α-Al2O3 [R-3c], C on Al's site next to La on Al's site, charge 0, spin 1/2, about C1 symmetry, nucleus: Al with 6 O at 1.83 to 1.98 Å, 2.67 Å from the atom with the most spin by PBEsol on HSE06 geometries (remark: the isotropic part lacks core polarization) => isotropic ²⁷Al hyperfine coupling a 33.6 MHz, axial ²⁷Al hyperfine coupling b (A∥ = a + 2b) 2.30 MHz
wurtzite aluminum nitride [No. 186], aluminum-site titanium adjacent to nitrogen-site oxygen (Ti_Al–O_N), charge 0, spin 1, about Cs symmetry, nucleus: Al with 4 N at 1.85 to 1.90 Å, 3.19 Å from the atom with the most spin by DFT-HSE06 (remark: the isotropic part lacks core polarization) => isotropic ²⁷Al hyperfine coupling a 3.49 MHz, axial ²⁷Al hyperfine coupling b (A∥ = a + 2b) -0.40 MHz